Q: What does PBEsol give for the band of the umbrella of GeH3 bonded to Ge (one mode per cell) at the reacting site before the step GeH3* → GeH* + H2(g) (at two bonded surface atoms (Ge-GeH3 and Ge-H)) on otherwise hydrogen-covered silicon (110) face (1.3 nm² surface cell)?
A: The harmonic wavenumber is 735 cm-1.

Q: What does r2SCAN give for an O atom (bonded to 1 Ga and 3 Zn; 3.75 Å from the defect) at interstitial H (charge -1; as a hydroxyl; nearest metals Ga at 2.4 Å, Ga at 2.4 Å, Zn at 2.6 Å, Zn at 3.1 Å and Zn at 3.1 Å) in amorphous-phase InGaZnO$_{4}$ (remark: such values missed their lab check; a learned potential made the glass; metals trap two of the electrons, and in HSE06 such forms are almost never as stable as charge +1; includes a lasting rearrangement of the glass)?
A: The quadrupole coupling C_Q of ¹⁷O is -2.49 MHz and the field-gradient asymmetry η is 0.52.

Q: What does r²SCAN+rVV10//rev-vdW-DF2 give for the gas-to-solid reaction forming one TiSi$_{2}$(s) from TiCl$_{4}$(g) and 8 SiH$_{3}$Cl(g), with 6 SiCl$_{2}$(g) and 12 H$_{2}$(g) as by-products (remark: this method missed its lab check, putting depositions too far uphill)?
A: The electronic reaction energy is 9.85 eV, the reaction free energy with each gas at 1 bar (200 °C) is 3.96 eV, the reaction free energy with each gas at 1 bar (300 °C) is 2.88 eV and the reaction free energy with each gas at 1 bar (400 °C) is 1.78 eV.

Task: estimate the DD-PBE0 on HSE06 geometries result for the H$_{i}$-Ga$_{Si}$ associate in low quartz (SiO$_{2}$) (charge +1, spin 1/2, about C1 symmetry, nucleus: Si with 4 O at 1.60 to 1.64 Å, 3.86 Å from the atom with the most spin) (remark: HSE06, which gave the structure, may spread the hole too far).
Answer: net spin on the atom (in its Voronoi cell) 0.000 electrons

Task: estimate the r²SCAN-D4//ωB97X-D3(BJ) result for the reaction CuCl(NH$_{3}$)(g) + e⁻ → CuCl⁺(g) + NH$_{3}$(g) + 2e⁻ (remark: not checked against measurements).
Answer: thermochemical threshold energy at 0 K 11.79 eV

Q: What does HSE06-D3(BJ)//r²SCAN+rVV10 give for the etch step *Hf + *NH2 + HCl(g) → *Hf-Cl + NH3(g) (HCl turning NH2 into NH3) on aminated monoclinic-phase HfO$_{2}$(001) whose surface holds 3.8 bridging NH$_{2}$ and 3.8 bridging OH per nm² (1.06 nm² supercell) (remark: not checked against measurements; the surface is metastable, as it has a lower form)?
A: The adsorption energy before reaction (negative if bound) is -0.37 eV, the reaction energy (from the separated reactants to the separated products) is -0.29 eV, the reaction energy (from the separated reactants to the separated products, at the best site found) is -0.63 eV and the reaction energy (from the separated reactants to the adsorbed products, before desorption) is -1.46 eV.

Q: What does PBEsol ΔSCF on r²SCAN+rVV10 geometries give for a Si atom (in Cl5Si2; bonded to 3 Cl and Si) of the adsorbed product of the step N-H* + Si2Cl6 → N-Si(SiCl3)Cl2* + HCl (SiCl3 = trichlorosilyl) on NH$_{2}$- and NH-covered beta-phase Si$_{3}$N$_{4}$(0001) (6.0 and 6.0 per nm², respectively) (0.67 nm⁻² coverage) (remark: not checked against measurements; the product may have lower forms)?
A: The core-level Si 2p3/2 binding-energy shift (relative to Si bonded to 3 Cl and Si in gaseous Si2Cl6) is -1.78 eV.

Task: estimate the HSE06 ΔSCF on r²SCAN geometries result for an In atom (with a share of the trapped electrons; neighbours O at 2.14, 2.24, 2.27 and 2.31 Å; nearest metal Zn at 2.80 Å; 2.67 Å from the defect) at interstitial H (charge -1; as a hydroxyl; nearest metals In at 2.3 Å, Zn at 2.4 Å, In at 2.5 Å, Zn at 2.5 Å and In at 2.7 Å) in amorphous multicomponent oxide with In, Ga and Zn cations in a mole ratio of 4:1:1 (remark: not checked against measurements; a learned potential made the glass; it may ionize in a larger cell; metals trap two of the electrons, and in HSE06 such forms are almost never as stable as charge +1; without the cell's charged background, about 0.2 eV higher per unit of positive charge).
Answer: core-level In 3d binding-energy shift (relative to its element's mean in the defect-free film) -0.80 eV

Q: What does one-shot HSE06 on r²SCAN+rVV10 orbitals and geometries give for a free-standing (011) film of 8 cation layers cut from polar orthorhombic (Pca21) Hf0.5Zr0.5O2 (polar axis c, Hf and Zr in alternate planes, at -3% biaxial strain, with 1 × (OH⁻ added on the positive face and H⁺ added on the negative face) per 35 Å² cell) (remark: this method missed its lab check; sensitive to the arrangement of H; the k-mesh can miss a band edge)?
A: The ionisation energy (from the bulk band edge, polarization's positive face) is 7.89 eV and the ionisation energy (from the bulk band edge, polarization's negative face) is 6.99 eV.

Task: estimate the optB88-vdW//r²SCAN+rVV10 result for the reaction SiMe2(tBu)(NMe2) → C8H20NSi* + H* (by C-H scission; SiMe2(tBu)(NMe2) = (tert-butyl)(dimethylamino)dimethylsilane) on bare Ru(0001) (1.01 nm² cell) (remark: r2SCAN+rVV10 missed its lab check on barriers).
Answer: activation barrier (from the adsorbed state) 0.47 eV and transition-state energy (relative to the separated reactants) -0.57 eV

Q: What does HSE06-D3(BJ)//r²SCAN+rVV10 give for the reaction PH3 → PH2* + H* on amorphous Al2O3 with 7.2 OH per nm² (1.11 nm² cell) (remark: r2SCAN+rVV10 missed its lab check on barriers; one patch of a glass that a learned potential made; the slab has a lower form)?
A: The transition-state energy (relative to the separated reactants) is 1.85 eV.

Task: estimate the ωB97M-V//ωB97X-D3(BJ) result for gaseous Mn(iPr-amd) (name: (N,N'-diisopropylacetamidinato)manganese).
Answer: ground-state spin multiplicity 7